Simulation summary

WC run on AlTa in P-6m2, (11-20) surface, 5.9 Å film finished: density of states within about 0.2 eV of the Fermi level = 0.722 states/eV per atom
PBE run on AuCuSn8 in C222, (010) surface, 17.7 Å film (remark: doubtful) finished: density of states within about 0.2 eV of the Fermi level = 0.517 states/eV per atom